DFT results

According to RPBE//r2SCAN+rVV10, Si(100)-(2×1), with one H on each dimer atom, after replacing 5.1 H per nm² by Br (1.18 nm² cell) (remark: r2SCAN+rVV10 missed its lab check on level shifts) has a shift of the vacuum level from the unmodified surface, relative to the potential deep in the slab of 0.66 eV.

At the rev-vdW-DF2//r2SCAN+rVV10 level, rearranged NH₂/NH-terminated amorphous Si₃N₄ after replacement of 2.6 NH₂/nm² with F (1.16 nm² cell) (remark: one patch of a glass that a learned potential made) shows a shift of the vacuum level from the unmodified surface, relative to the potential deep in the slab of 0.78 eV.

According to r2SCAN+rVV10, initially bare wurtzite ZnO(10-10), after adsorbing 4.5 H per nm² (1.34 nm² cell) has a shift of the vacuum level from the unmodified surface, relative to the potential deep in the slab of -0.73 eV.

According to HSE06//r2SCAN+rVV10, a rearranged form of bare monoclinic HfO2(001), after replacing 0.9 O per nm² by S (1.05 nm² cell) has a shift of the vacuum level from the unmodified surface, relative to the potential deep in the slab of 0.12 eV.

At the RPBE//r2SCAN+rVV10 level, F adsorbed on clean InP(110), coverage 10.9 nm⁻² (1.47 nm² cell) (remark: a rebuilt layer, which a real surface needn't reach; r2SCAN+rVV10 missed its lab check on level shifts) shows a shift of the vacuum level from the unmodified surface, relative to the potential deep in the slab of 0.78 eV.

According to r2SCAN+rVV10, rearranged amorphous SiO₂ with free OH groups after adsorption of 0.7 HCl/nm² (1.45 nm² cell) (remark: a rebuilt layer, which a real surface needn't reach; one patch of a glass that a learned potential made) has a shift of the vacuum level from the unmodified surface, relative to the potential deep in the slab of 0.24 eV.

At the RPBE//r2SCAN+rVV10 level, the clean p(2×2)-reconstructed Ge(100) surface with asymmetric (buckled) dimers after uptake of 0.8 HCl/nm² (1.28 nm² cell) (remark: r2SCAN+rVV10 missed its lab check on level shifts) shows a shift of the vacuum level from the unmodified surface, relative to the potential deep in the slab of 0.31 eV.

At the RPBE//r2SCAN+rVV10 level, hydroxylated anatase TiO₂ (001) slab, 4.7 terminal OH per nm², 1.6 OH per nm² replaced by Br (1.28 nm² cell) (remark: a rebuilt layer, which a real surface needn't reach) shows a shift of the vacuum level from the unmodified surface, relative to the potential deep in the slab of 0.24 eV.

According to rev-vdW-DF2//r2SCAN+rVV10, a rearranged form of bare β-Ga2O3(010), after replacing 5.1 O per nm² by S (1.37 nm² cell) has a shift of the vacuum level from the unmodified surface, relative to the potential deep in the slab of 0.02 eV.

According to HSE06//r2SCAN+rVV10, initially clean AlN(10-10) with 2.2 adsorbed HBr molecules per nm² (0.93 nm² cell) has a shift of the vacuum level from the unmodified surface, relative to the potential deep in the slab of 1.05 eV.

At the r2SCAN+rVV10 level, 1L MoS₂, adsorbed oxygen at an areal density of 8.6 atoms/nm² (1.40 nm² cell) (remark: a rebuilt layer, which a real surface needn't reach) shows a shift of the vacuum level from the unmodified surface, relative to the potential deep in the slab of 1.20 eV.

At the r2SCAN+rVV10 level, initially bare amorphous Al2O3, after replacing 2.7 O per nm² by 2 F each (1.11 nm² cell) (remark: a rebuilt layer, which a real surface needn't reach; one patch of a glass that a learned potential made; the slab may be too thin) shows a shift of the vacuum level from the unmodified surface, relative to the potential deep in the slab of 1.25 eV.